First-principles data

At the LDA on r2SCAN+rVV10 geometries level, an MFM capacitor at V = 0 (film: Pca21 Hf₀.₅Zr₀.₅O₂ (001), both electrodes: TiN (111) with Ti termination) (8-cation-plane film, ordered alloy, TiN (rock salt) strained in-plane to the film, abrupt interfaces, single domain, P referenced to cubic fluorite, Al replacing the metal in the electrode's interfacial plane at the top interface, P pointing toward the top interface) (remark: not checked against measurements; the film became distorted at an interface) shows an E_⊥ in the film (normal to the film plane, negative if opposing P) of -3.3 MV/cm.